Simulation summary

[rev-vdW-DF2] SiFCH₃ on the Co/Si-terminated (110) surface of CoSi₂: shortest interfacial Si–Co bond, adsorbate Si to surface Co = 2.22 Å, shortest bond between an Si atom of the adsorbate and an Si atom of the surface = 2.40 Å, C-H bond length of the adsorbed species = 1.10 Å, C-Si bond length of the adsorbed species = 1.87 Å, Si-F bond length of the adsorbed species = 1.63 Å